Simulation summary

At the r2SCAN level, orthorhombic TiNiSi (Pnma) shows a phonon contribution to the Helmholtz free energy (T = 50 K) of 50 meV/atom, a phonon contribution to the Helmholtz free energy (T = 100 K) of 49 meV/atom, a phonon contribution to the Helmholtz free energy (T = 200 K) of 40 meV/atom, a phonon contribution to the Helmholtz free energy (T = 298 K) of 21 meV/atom, a phonon contribution to the Helmholtz free energy (T = 600 K) of -75 meV/atom and a phonon contribution to the Helmholtz free energy (T = 1000 K) of -260 meV/atom.

According to r2SCAN, GdP5 (P21/m) has a phonon contribution to the Helmholtz free energy (T = 50 K) of 49 meV/atom, a phonon contribution to the Helmholtz free energy (T = 100 K) of 47 meV/atom, a phonon contribution to the Helmholtz free energy (T = 200 K) of 34 meV/atom, a phonon contribution to the Helmholtz free energy (T = 298 K) of 12 meV/atom, a phonon contribution to the Helmholtz free energy (T = 600 K) of -94 meV/atom and a phonon contribution to the Helmholtz free energy (T = 1000 K) of -292 meV/atom.

According to r2SCAN, TmHg (Pm-3m) has a phonon contribution to the Helmholtz free energy (T = 50 K) of 11 meV/atom, a phonon contribution to the Helmholtz free energy (T = 100 K) of 0.0 meV/atom, a phonon contribution to the Helmholtz free energy (T = 200 K) of -39 meV/atom, a phonon contribution to the Helmholtz free energy (T = 298 K) of -89 meV/atom, a phonon contribution to the Helmholtz free energy (T = 600 K) of -288 meV/atom and a phonon contribution to the Helmholtz free energy (T = 1000 K) of -612 meV/atom.

At the r2SCAN+U level, BaEr2NiO5 (Immm) shows a phonon contribution to the Helmholtz free energy (T = 50 K) of 52 meV/atom, a phonon contribution to the Helmholtz free energy (T = 100 K) of 50 meV/atom, a phonon contribution to the Helmholtz free energy (T = 200 K) of 37 meV/atom, a phonon contribution to the Helmholtz free energy (T = 298 K) of 15 meV/atom, a phonon contribution to the Helmholtz free energy (T = 600 K) of -90 meV/atom and a phonon contribution to the Helmholtz free energy (T = 1000 K) of -286 meV/atom.

At the r2SCAN level, 1H-CaAlSi (P-6m2) shows a phonon contribution to the Helmholtz free energy (T = 50 K) of 41 meV/atom, a phonon contribution to the Helmholtz free energy (T = 100 K) of 38 meV/atom, a phonon contribution to the Helmholtz free energy (T = 200 K) of 23 meV/atom, a phonon contribution to the Helmholtz free energy (T = 298 K) of -2 meV/atom, a phonon contribution to the Helmholtz free energy (T = 600 K) of -119 meV/atom and a phonon contribution to the Helmholtz free energy (T = 1000 K) of -333 meV/atom.

According to r2SCAN+rVV10, delta-gallium selenide (P63mc) has a phonon contribution to the Helmholtz free energy (T = 50 K) of 30 meV/atom, a phonon contribution to the Helmholtz free energy (T = 100 K) of 25 meV/atom, a phonon contribution to the Helmholtz free energy (T = 200 K) of 4 meV/atom, a phonon contribution to the Helmholtz free energy (T = 298 K) of -28 meV/atom, a phonon contribution to the Helmholtz free energy (T = 600 K) of -168 meV/atom and a phonon contribution to the Helmholtz free energy (T = 1000 K) of -414 meV/atom.

At the r2SCAN level, Na2MgGeO4 (Pc) shows a phonon contribution to the Helmholtz free energy (T = 50 K) of 66 meV/atom, a phonon contribution to the Helmholtz free energy (T = 100 K) of 65 meV/atom, a phonon contribution to the Helmholtz free energy (T = 200 K) of 56 meV/atom, a phonon contribution to the Helmholtz free energy (T = 298 K) of 39 meV/atom, a phonon contribution to the Helmholtz free energy (T = 600 K) of -48 meV/atom and a phonon contribution to the Helmholtz free energy (T = 1000 K) of -219 meV/atom.

According to r2SCAN+U, Ba3Fe2O6 (I4/mmm) has a phonon contribution to the Helmholtz free energy (T = 50 K) of 49 meV/atom, a phonon contribution to the Helmholtz free energy (T = 100 K) of 46 meV/atom, a phonon contribution to the Helmholtz free energy (T = 200 K) of 34 meV/atom, a phonon contribution to the Helmholtz free energy (T = 298 K) of 12 meV/atom, a phonon contribution to the Helmholtz free energy (T = 600 K) of -95 meV/atom and a phonon contribution to the Helmholtz free energy (T = 1000 K) of -293 meV/atom.

At the r2SCAN level, Y3TaO7 (P-1) shows a phonon contribution to the Helmholtz free energy (T = 50 K) of 62 meV/atom, a phonon contribution to the Helmholtz free energy (T = 100 K) of 61 meV/atom, a phonon contribution to the Helmholtz free energy (T = 200 K) of 51 meV/atom, a phonon contribution to the Helmholtz free energy (T = 298 K) of 34 meV/atom, a phonon contribution to the Helmholtz free energy (T = 600 K) of -56 meV/atom and a phonon contribution to the Helmholtz free energy (T = 1000 K) of -232 meV/atom.

According to r2SCAN+rVV10, BaGa2GeSe6 (P1) has a phonon contribution to the Helmholtz free energy (T = 50 K) of 26 meV/atom, a phonon contribution to the Helmholtz free energy (T = 100 K) of 20 meV/atom, a phonon contribution to the Helmholtz free energy (T = 200 K) of -4 meV/atom, a phonon contribution to the Helmholtz free energy (T = 298 K) of -39 meV/atom, a phonon contribution to the Helmholtz free energy (T = 600 K) of -191 meV/atom and a phonon contribution to the Helmholtz free energy (T = 1000 K) of -452 meV/atom.

At the r2SCAN level, V3Te (Pm-3n) shows a phonon contribution to the Helmholtz free energy (T = 50 K) of 41 meV/atom, a phonon contribution to the Helmholtz free energy (T = 100 K) of 39 meV/atom, a phonon contribution to the Helmholtz free energy (T = 200 K) of 26 meV/atom, a phonon contribution to the Helmholtz free energy (T = 298 K) of 4 meV/atom, a phonon contribution to the Helmholtz free energy (T = 600 K) of -106 meV/atom and a phonon contribution to the Helmholtz free energy (T = 1000 K) of -312 meV/atom.

According to r2SCAN, CaInF3 (R3m) has a phonon contribution to the Helmholtz free energy (T = 50 K) of 36 meV/atom, a phonon contribution to the Helmholtz free energy (T = 100 K) of 31 meV/atom, a phonon contribution to the Helmholtz free energy (T = 200 K) of 13 meV/atom, a phonon contribution to the Helmholtz free energy (T = 298 K) of -16 meV/atom, a phonon contribution to the Helmholtz free energy (T = 600 K) of -147 meV/atom and a phonon contribution to the Helmholtz free energy (T = 1000 K) of -379 meV/atom.

According to r2SCAN, Li3BS3 (Pnma) has a phonon contribution to the Helmholtz free energy (T = 50 K) of 59 meV/atom, a phonon contribution to the Helmholtz free energy (T = 100 K) of 57 meV/atom, a phonon contribution to the Helmholtz free energy (T = 200 K) of 46 meV/atom, a phonon contribution to the Helmholtz free energy (T = 298 K) of 27 meV/atom, a phonon contribution to the Helmholtz free energy (T = 600 K) of -70 meV/atom and a phonon contribution to the Helmholtz free energy (T = 1000 K) of -254 meV/atom.

According to r2SCAN+U, CoInF5 (C2/c) has a phonon contribution to the Helmholtz free energy (T = 50 K) of 48 meV/atom, a phonon contribution to the Helmholtz free energy (T = 100 K) of 46 meV/atom, a phonon contribution to the Helmholtz free energy (T = 200 K) of 32 meV/atom, a phonon contribution to the Helmholtz free energy (T = 298 K) of 9 meV/atom, a phonon contribution to the Helmholtz free energy (T = 600 K) of -100 meV/atom and a phonon contribution to the Helmholtz free energy (T = 1000 K) of -303 meV/atom.

At the r2SCAN+U level, Mn5O8 (C2/m) shows a phonon contribution to the Helmholtz free energy (T = 50 K) of 74 meV/atom, a phonon contribution to the Helmholtz free energy (T = 100 K) of 73 meV/atom, a phonon contribution to the Helmholtz free energy (T = 200 K) of 67 meV/atom, a phonon contribution to the Helmholtz free energy (T = 298 K) of 54 meV/atom, a phonon contribution to the Helmholtz free energy (T = 600 K) of -19 meV/atom and a phonon contribution to the Helmholtz free energy (T = 1000 K) of -172 meV/atom.

According to r2SCAN+U, AgNi2CoF8 (Cmmm) has a phonon contribution to the Helmholtz free energy (T = 50 K) of 47 meV/atom, a phonon contribution to the Helmholtz free energy (T = 100 K) of 45 meV/atom, a phonon contribution to the Helmholtz free energy (T = 200 K) of 33 meV/atom, a phonon contribution to the Helmholtz free energy (T = 298 K) of 12 meV/atom, a phonon contribution to the Helmholtz free energy (T = 600 K) of -94 meV/atom and a phonon contribution to the Helmholtz free energy (T = 1000 K) of -292 meV/atom.